First-principles data

Q: What does HSE give for a (1 1 0) slab of ScTa4Fe5 in P4/mmm, #123 (4.3 Å film) (remark: doubtful)?
A: The work function is 4.35 eV.

Task: estimate the HSE result for a (1 1 1) slab of Mg2Rh6C in Fm-3m, #225 (18.1 Å film).
Answer: work function 4.54 eV

Q: What does GGA-PBEsol give for the (100) surface of CaLa2As2 in P4/mbm (4.0 Å film)?
A: The work function is 3.14 eV.

Q: What does GGA-PBEsol give for a film, in (101) orientation, of ScTa2Ga4 (about 13 Å thick (on the ordered crystal's own axes), with Zn for the outermost Ga)?
A: The work function is 4.52 eV.

Task: estimate the r²SCAN+SOC result for a (0 0 1) slab of NbMo2 in I4/mmm, #139 (14.3 Å film).
Answer: work function 3.80 eV

Task: estimate the GGA-PBEsol result for a (1 1 1) slab of Hf2Co6B in Fm-3m, #225 (17.2 Å film).
Answer: work function 4.94 eV

Q: What does r²SCAN give for N substituting for O in a sheet of Sr2ZnO2I2 (1 in 8)?
A: The work function is 5.38 eV.

Task: estimate the LDA result for the (001) surface of TiV in P4/nmm (6.4 Å film).
Answer: work function 3.66 eV

Q: What does HISS give for a (11-20) slab of Ba2CaAu in R3m, #160 (8.9 Å film)?
A: The work function is 2.36 eV.

Task: estimate the GGA-PBEsol result for a (10-10) slab of Mg6RhBi2 in P-62m, #189 (14.0 Å film).
Answer: work function 3.68 eV

Q: What does GGA-PBEsol give for neutral V_Ga (next to 1 Ga and 3 S) in a sheet of Ga2TeS (48-atom cell) (remark: doubtful)?
A: The work function is 4.98 eV.

Q: What does GGA-PBEsol give for a film, in (001) orientation, of Nb (about 14 Å thick, with Mo for the outermost Nb)?
A: The work function is 4.46 eV.